r2SCAN with HSE06 band edges run on tetragonal ZrO2, interstitial Fe atom, in the growth that favours it most, with chemical potentials relative to the elements of 0 eV for Fe (remark: a lower state may be missing; an unsure finite-size correction; not checked against measurements) finished: formation energy E_f of the defect with charge +6 for a Fermi level at the top of the valence band = -11.55 eV